DFT results

* TiIrSi [Pnma], Hf substituting for Ti, 25% Hf: LDA electronic DOS in a window of about ±0.4 eV centered on the Fermi energy 0.620 states/eV per atom
* As (arsenic) [P-3m1, trigonal], V_As (q = 0) center, 36-atom host supercell: optB88-vdW calculated HOMO-LUMO gap 0.000 eV
* NiFe2As [I4/mmm, tetragonal], (100) face, t_film = 3.5 Å: HSE06 net magnetization 1.72 Bohr magnetons per atom
* InNi2Mg [P4/mmm, tetragonal], V_Ni (q = 0) center, pure-element reservoirs, 32-atom supercell: PBEsol formation energy 0.21 eV
* TaNb5Mo6 [C2/m], Ti substituting for Nb (site 3 of 3), 1 in 10: SevenNet-l3i5 (machine-learned potential) ΔE_sub -0.29 eV
* AlPt2Ti, thin film exposing the (110) face, ~8 Å thick, outermost Al replaced by In: PBEsol ⟨dNN⟩ 2.646 Å, distance between the outermost atomic planes 7.197 Å, minimum distance d_min from a substitution site to any atom in the rest of the slab 2.785 Å
* GaIr3Y2 [R-3m, rhombohedral], Ga_Ir (q = 0) center, pure-element reservoirs, 24-atom supercell: HSE06 (remark: doubtful: it includes the strain energy of another functional's geometry) formation energy 0.38 eV
* Cu2Yb [P63/mmc, hexagonal], V_Yb (q = 0) center, 36-atom host supercell: HSE06 (remark: doubtful) electronic DOS in a window of about ±0.4 eV centered on the Fermi energy 0.383 states/eV per atom
* In2TlRbCl4 [P2/m, monoclinic], Na_Rb center, 1/4 substitution: PBEsol calculated largest Eg near the Fermi energy 1.787 eV, calculated HOMO-LUMO gap 1.787 eV
* LaScO3 (lanthanum scandate) [P21/m, monoclinic], (001) face, t_film = 12.8 Å: SevenNet-l3i5+D3(BJ) (machine-learned potential) E_surf 0.79 J m⁻²
* Ir2Cu2S5O [P1]: r2SCAN volume per atom 16.2 Å3/atom
* ZnFeTi4 [P4/mmm, tetragonal]: HSE06 calculated band-gap energy 0.00 eV